compound, symmetry, case, functional, remark, substitution energy [eV]
SiGe, P21/m, "As substituting for Ge (next to 3 Ge and 1 Si), under -1.2% of biaxial strain in the (001) plane ({110} on the underlying cubic axes), 1 in 16", SevenNet-l3i5 (machine-learned potential), -, 0.27
monoclinic Al1 As3 Ga2, "Cm, no. 8", "Sn_Ga, 1 of 10 replaced", PET-OMAD-S+D3(BJ) (machine-learned potential), -, 0.63
tetragonal ordered Sn0.25Si0.75, "P-4m2, no. 115", "As_Si (next to 2 Si and 2 Sn), 1 of 24 replaced", r2SCAN+SOC, doubtful: it includes the strain energy of another functional's geometry, 0.32
tetragonal B2 Ga1 P3, "I-4m2, no. 119", "Si_P (next to 2 B), 1 of 15 replaced", GGA-PBE, -, 0.99
CdSiH6, R-3, "Al substituting for Si, 1 in 4", PET-OMat-S (machine-learned potential), -, 0.33
monoclinic K1 Lu1 S2, "C2/m, no. 12", "P_S, biaxial ε∥ = -1.5% on (10-10), doping level 1/18", GGA-PBEsol, -, 3.40
calcite-type SrCO3, R-3c, "Mg substituting for Sr, 1 in 8", r2SCAN+rVV10, doubtful: it includes the strain energy of another functional's geometry, 1.44
tetragonal B1 In1 P2, "P-4m2, no. 115", "Ge_B, 1 of 8 replaced", GGA-PBE, -, -0.13
GaAl2P3, P3m1, "Zn substituting for Ga, 1 in 4", GGA-PBEsol, doubtful: it includes the strain energy of another functional's geometry, 1.02
trigonal C1 N1 Ru1 V1, "P3m1, no. 156", "Sb_V (next to 6 N), 1 of 8 replaced", GGA-PBEsol, -, 7.31
rhombohedral Na2 O11 Ta4, "R-3c, no. 167", "Li_Na, 1 of 4 replaced", DFT-LDA, doubtful: it includes the strain energy of another functional's geometry, 0.06
orthorhombic C1 N2 Nb2 W1, "Amm2, no. 38", "Sb_Nb (next to 2 C and 4 N), 1 of 10 replaced", GGA-PBEsol, -, 5.30
triclinic Ge5 Si7, "P1, no. 1", "Al_Ge (site 5 of 5), 1 of 10 replaced", GGA-PBE, -, 0.67
trigonal Mo1 S2 Se2 W1, "P-3m1, no. 164", "Fe_W, 1 of 6 replaced", PBE+D3(BJ), -, 2.39
trigonal Br1 P1 Ti1, "P3m1, no. 156", "Si_P, 1 of 9 replaced", SevenNet-l3i5 (machine-learned potential), doubtful: it includes the strain energy of another functional's geometry, 1.46
hexagonal Hf3 Sb1, "P63/mmc, no. 194", "Pb_Sb, 1 of 6 replaced", GGA-PBE, -, 0.88
W3MoO12, Amm2, "N substituting for O (site 1 of 5), 1 in 24", GGA-PBEsol, doubtful: it includes the strain energy of another functional's geometry, 4.54
trigonal Te, -, "I_Te, 1 of 27 replaced", PBE+D4, doubtful: it includes the strain energy of another functional's geometry, -0.14
w-BN, P63mc, "S substituting for N, 1 in 36", GGA-PBE, -, 8.47
tetragonal Ag2 Al1 Ga1 Se4, "I-4, no. 82", "Hg_Ga, 1 of 4 replaced", RPBE, doubtful: it includes the strain energy of another functional's geometry, 2.12
diamond-cubic Ge, "Fd-3m, no. 227", "P_Ge, 1 of 54 replaced", GGA-PBE, doubtful, 0.13
CaSnF6, R-3, "In substituting for Sn, 1 in 4", SevenNet-l3i5 (machine-learned potential), -, 2.39
hexagonal Ni3Sn, -, "Al_Sn, 1 of 6 replaced", GGA-PBEsol, -, -0.71
trigonal Se, "P3221, no. 154", "S_Se, 1 of 27 replaced", PBE+D3(BJ), -, 0.02
trigonal Hf1 N3 Ti1 Zr1, "P3m1, no. 156", "W_Ti, 1 of 4 replaced", GGA-PBE, -, 3.34
hexagonal Nb1 S4 W1, "P-6m2, no. 187", "Sb_S (next to 3 W), 1 of 16 replaced", DFT-LDA, doubtful: it includes the strain energy of another functional's geometry, 2.54
tetragonal Ag1 Cu1 In4, "I422, no. 97", "Pt_Ag, 1 of 4 replaced", PET-OMAD-S (machine-learned potential), -, -1.29
trigonal Al2 In1 P3, "P3m1, no. 156", "Pb_In, -2.4% biaxial strain in the (0001) plane (cubic {111}), 1 in 4 substituted", PET-MAD-S 1.6 (machine-learned potential), -, 1.55
rock-salt PbSe, Fm-3m, "As substituting for Se, 1 in 16", WC, doubtful: it includes the strain energy of another functional's geometry, 1.69
zincblende AlP, -, "As_P, 1 of 16 replaced", PBE+D3, -, 0.37
S2 W1, -, "Sb_S in a sheet, in-plane biaxial strain ε = -2%, substitution fraction 1/24", RPBE, doubtful: it includes the strain energy of another functional's geometry, 2.54
monoclinic ordered GaP0.2As0.8, "Cm, no. 8", "Se_As (site 1 of 2), 1 of 12 replaced", WC, doubtful: it includes the strain energy of another functional's geometry, 0.33